DFT results

LaMoO3 (Pnma), temperature: 300
functional: Boltzmann equation in r2SCAN+U
average frequency-normalised phonon broadening at 300 K from r2SCAN+U Boltzmann transport calculations: 2.20 %
wave-like tunneling fraction of the lattice thermal conductivity at 300 K from the Boltzmann transport equation with r2SCAN+U: 7.18 %

VMn2O5 (Pnma), temperature: 300, grain: 50
functional: Boltzmann equation in r2SCAN+U
average frequency-normalised phonon broadening at 300 K from r2SCAN+U Boltzmann transport calculations: 3.42 %
wave-like tunneling fraction of the lattice thermal conductivity at 300 K from the Boltzmann transport equation with r2SCAN+U: 24.17 %